Computed values

m-zirconia, silver on the zirconium site, charge -2, spin 1/2, about C1 symmetry, nucleus: O with 3 Zr at 2.09 to 2.22 Å and 1 Ag at 2.12 Å, 2.12 Å from the atom with the most spin by HSE06 -> isotropic ¹⁷O HFCC -40.6 MHz, ¹⁷O dipolar hyperfine coupling T (A∥ = a_iso + 2T) -13.8 MHz, ¹⁷O quadrupole coupling constant -1.62 MHz, EFG asymmetry parameter η 0.23, spin density integrated over the atom's Voronoi cell 0.079 electrons, s-projected spin magnetization within the atom's PAW sphere 0.005 electrons
corundum (alumina), complex of nitrogen on the oxygen site and a copper interstitial, charge -1, spin 1/2, about C1 symmetry, nucleus: O with 4 Al at 1.81 to 2.08 Å and 1 Cu at 2.29 Å, 2.08 Å from the atom with the most spin by r2SCAN on HSE06 geometries (remark: this charge is never the stable one; in a test radical the isotropic part was over 25% off the all-electron value) -> isotropic ¹⁷O HFCC -146 MHz, ¹⁷O dipolar hyperfine coupling T (A∥ = a_iso + 2T) -13.1 MHz
o-hafnium oxide (Pca2_1), complex of zirconium on the hafnium site and zirconium on the hafnium site, charge -1, spin 1/2, about C1 symmetry, nucleus: O with 2 Hf at 2.01 to 2.08 Å and 1 Zr at 2.19 Å, 3.58 Å from the atom with the most spin by HSE06 (remark: the electron may be partly the host's own) -> isotropic ¹⁷O HFCC -16.4 MHz, ¹⁷O dipolar hyperfine coupling T (A∥ = a_iso + 2T) -4.40 MHz, ¹⁷O quadrupole coupling constant 1.85 MHz, EFG asymmetry parameter η 0.59, spin density integrated over the atom's Voronoi cell 0.061 electrons, s-projected spin magnetization within the atom's PAW sphere 0.002 electrons
MgO (Fm-3m), Li on Mg's site next to N on O's site, charge 0, spin 1, about C2v symmetry, nucleus: O with 6 Mg at 2.09 to 2.11 Å, 3.01 Å from the atom with the most spin, mean of 2 alike by r2SCAN on HSE06 geometries (remark: in a test radical the isotropic part was over 25% off the all-electron value) -> isotropic ¹⁷O HFCC 1.68 MHz, ¹⁷O dipolar hyperfine coupling T (A∥ = a_iso + 2T) -0.09 MHz
wurtzite ZnO (P63mc), Ag on Zn's site next to N on O's site, charge -1, spin 1/2, about C3v symmetry, nucleus: O with 4 Zn at 1.98 Å, 5.41 Å from the atom with the most spin by r2SCAN on HSE06 geometries (remark: in a test radical the isotropic part was over 25% off the all-electron value) -> isotropic ¹⁷O HFCC -2.24 MHz, ¹⁷O dipolar hyperfine coupling T (A∥ = a_iso + 2T) -0.23 MHz
tetragonal rutile tin dioxide, molybdenum on the tin site, charge 0, spin 1, about C2h symmetry, nucleus: O with 1 Mo at 2.01 Å and 2 Sn at 2.09 Å, 2.01 Å from the atom with the most spin, mean of 2 alike by HSE06 -> isotropic ¹⁷O HFCC 3.92 MHz, ¹⁷O dipolar hyperfine coupling T (A∥ = a_iso + 2T) 1.71 MHz, ¹⁷O quadrupole coupling constant 4.34 MHz, EFG asymmetry parameter η 0.14, spin density integrated over the atom's Voronoi cell 0.019 electrons, s-projected spin magnetization within the atom's PAW sphere -0.001 electrons
hafnium silicate (I4_1/amd), complex of boron on the silicon site and phosphorus on the silicon site, charge -1, spin 1/2, about C1 symmetry, nucleus: O with 1 P at 1.68 Å and 2 Hf at 2.11 to 2.18 Å, 1.68 Å from the atom with the most spin by r2SCAN on HSE06 geometries (remark: this charge is never the stable one; in a test radical the isotropic part was over 25% off the all-electron value) -> isotropic ¹⁷O HFCC -154 MHz, ¹⁷O dipolar hyperfine coupling T (A∥ = a_iso + 2T) -27.1 MHz
cubic Y2O3 (Ia-3), Hf on Y's site next to a vacancy of Y, charge -1, spin 1/2, on the Y site with 6 O at a mean 2.28 Å and the Y site with 6 O at a mean 2.28 Å, about C1 symmetry, nucleus: O with 4 Y at 2.26 to 2.33 Å, 2.79 Å from the atom with the most spin by r2SCAN on HSE06 geometries (remark: this charge is never the stable one; in a test radical the isotropic part was over 25% off the all-electron value) -> isotropic ¹⁷O HFCC -9.64 MHz, ¹⁷O dipolar hyperfine coupling T (A∥ = a_iso + 2T) -9.99 MHz
rutile titanium dioxide, silver on the titanium site, charge -2, spin 1/2, about C2h symmetry, nucleus: O with 2 Ti at 1.81 to 1.85 Å and 1 Ag at 2.30 Å, 2.3 Å from the atom with the most spin, mean of 2 alike by DD-PBE0 on HSE06 geometries -> isotropic ¹⁷O HFCC -2.82 MHz, ¹⁷O dipolar hyperfine coupling T (A∥ = a_iso + 2T) -4.18 MHz, spin density integrated over the atom's Voronoi cell 0.021 electrons
HZO (Pc), complex of fluorine on the oxygen site and scandium on the hafnium site, polar orthorhombic phase, Hf and Zr in alternate (001) planes, charge -1, spin 1/2, on the O site with 2 Hf and 1 Zr at a mean 2.11 Å, about C1 symmetry, nucleus: O with 2 Hf at 2.13 to 2.27 Å and 2 Zr at 2.14 to 2.17 Å, 2.17 Å from the atom with the most spin by PBEsol on HSE06 geometries -> isotropic ¹⁷O HFCC -3.65 MHz, ¹⁷O dipolar hyperfine coupling T (A∥ = a_iso + 2T) -4.24 MHz, ¹⁷O quadrupole coupling constant 1.09 MHz, spin density integrated over the atom's Voronoi cell 0.059 electrons
cubic diamond (carbon), complex of a substitutional oxygen atom and a substitutional oxygen atom, charge +1, spin 1/2, about Cs symmetry, nucleus: O with 3 C at 1.50 to 1.53 Å, part of the defect, 2.99 Å from the atom with the most spin by DD-PBE0 on HSE06 geometries -> isotropic ¹⁷O HFCC -17.2 MHz, ¹⁷O dipolar hyperfine coupling T (A∥ = a_iso + 2T) -0.45 MHz, ¹⁷O quadrupole coupling constant 15.6 MHz, spin density integrated over the atom's Voronoi cell 0.003 electrons
tetragonal germanium dioxide, complex of fluorine on the oxygen site and a missing oxygen atom, charge 0, spin 1/2, about C2v symmetry, nucleus: O with 3 Ge at 1.87 to 1.92 Å, 3.48 Å from the atom with the most spin, mean of 4 alike by DD-PBE0 on HSE06 geometries -> isotropic ¹⁷O HFCC -2.44 MHz, ¹⁷O dipolar hyperfine coupling T (A∥ = a_iso + 2T) -0.22 MHz, ¹⁷O quadrupole coupling constant 7.96 MHz, spin density integrated over the atom's Voronoi cell 0.001 electrons